Calculated properties

When the CaF2-type NiSi2 (311) surface (4.9 Å film) is calculated with r2SCAN+rVV10, the density of states within about 0.2 eV of the Fermi level is 0.404 states/eV per atom.
We ran DFT (r2SCAN) on the Ti4Fe (100) surface [I4/m] (10.6 Å film) and found that its density of states within about 0.2 eV of the Fermi level is 1.164 states/eV per atom.
We ran DFT (PBEsol) on BaLaPd2Sb2 [P-3m1] and found that its density of states within about 0.2 eV of the Fermi level is 0.431 states/eV per atom, its shear modulus (Hill average) is 25.30 GPa, its Young's modulus (Hill average) is 67.76 GPa, its elastic constant C11 is 128.0 GPa, its elastic constant C12 is 91.42 GPa and its elastic constant C13 is 37.97 GPa.
When the NiCuSb2 (11-20) surface [P-3m1] (4.0 Å film) is calculated with DFT (r2SCAN), the density of states within about 0.2 eV of the Fermi level is 0.503 states/eV per atom.